1. PdLi₂Se₂ (Cmc2₁): rev-vdW-DF2 hole effective mass (harmonic mean over directions) 0.629 m₀
2. Hg₂PbS₃ (P3m1): r²SCAN (remark: doubtful) hole effective mass (harmonic mean over directions) 0.365 m₀